Calculated properties

formula; system; theory; remark; transition-state energy relative to the gas-phase reactant [eV]
scission of W(CH3)6* into W(CH3)5* and CH3* on Si-terminated WSi2 (112) in its tetragonal form, precovered with 14.5 silicon atoms per nm²; surface cell area 1.24 nm²; RPBE//rev-vdW-DF2; the search may have missed a lower arrangement of the layer; 0.93
the reaction MoO2Br2* → MoO2Br* + Br* on Mo(321) precovered with 12.6 NH per nm²; 1.11 nm² cell; r2SCAN+rVV10//rev-vdW-DF2; the same calculation in rev-vdW-DF2 missed its lab check on clean surfaces' barriers; -3.98